Calculations on the reaction O-[C4H12NSi]* + MoO2Cl2 → O-MoOCl2(O[C4H12NSi])* at a full inhibitor layer of bis(dimethylamino)dimethylsilane (bound by SiMe2(NMe2)2 + H* → SiC4H12N* + C2H7N; 1.7 per nm²) on amorphous HfO2 surface with an OH density of 6.7 nm⁻² (1.19 nm² supercell, gas pressure 10 Pa) with transition-state theory on HSE06-D3(BJ)//r2SCAN+rVV10 (remark: not checked against measurements; an unconfirmed saddle; one patch of a glass that a learned potential made; with estimated vibrations) yield a log k (base 10, k in s⁻¹) for the surface reaction from the adsorbed state at 400 °C of -6.0.
Calculations on the reaction LaCp3 → C15H14La* + H* (by C-H scission, on the surface's metal atoms; LaCp3 = tris(cyclopentadienyl)lanthanum) at a full inhibitor layer of butanethiol (bound by BuSH → C4H9S* + ½ H2; 5.6 per nm²) on pristine TiN(100) (1.78 nm² supercell, gas pressure 10 Pa) with transition-state theory on rev-vdW-DF2//r2SCAN+rVV10 (remark: not checked against measurements; from a constrained structure, not a true saddle; other bonds change too; the inhibitors move aside, over an unknown barrier; the reference layer relaxed to a lower form; with estimated vibrations) yield a log k (base 10, k in s⁻¹) for the surface reaction from the adsorbed state at 250 °C of -52.8.
With transition-state theory on rev-vdW-DF2//r2SCAN+rVV10, we obtain for the reaction Hf(NMe2)4 → C8H23HfN4* + H* (by C-H scission; Hf(NMe2)4 = tetrakis(dimethylamido)hafnium) at a full inhibitor layer of imidazole (bound by imidazole → C3H3N2* + ½ H2; 6.1 per nm²) on bare W(110) surface (1.48 nm² supercell, gas pressure 10 Pa) (remark: not checked against measurements; from a constrained structure, not a true saddle; the inhibitors move aside, over an unknown barrier; with estimated vibrations) a log k (base 10, k in s⁻¹) for the surface reaction from the adsorbed state at 250 °C of -21.4.
With transition-state theory on optB88-vdW//r2SCAN+rVV10, we obtain for the reaction AlHMe2 → AlC2H6* + H* (AlHMe2 = hydridodimethylaluminium) on amorphous SiO2 surface with an OH density of 4.1 nm⁻² (1.45 nm² supercell, gas pressure 10 Pa) (remark: r2SCAN+rVV10 missed its lab check on sticking probabilities; one patch of a glass that a learned potential made; the slab has a lower form; with estimated vibrations) a log k (base 10, k in s⁻¹) for the surface reaction from the adsorbed state at 250 °C of 2.2.